Simulation summary

CrP in Pnma, #62 | r²SCAN (remark: metallic, and in good metals electrons carry most of the heat) | bulk over shear modulus: 0.93 | longitudinal sound speed: 6.51 km/s | transverse sound speed: 4.33 km/s | mean sound speed: 4.73 km/s | Debye temperature: 585 K | minimum lattice thermal conductivity: 1.5 W/(m K)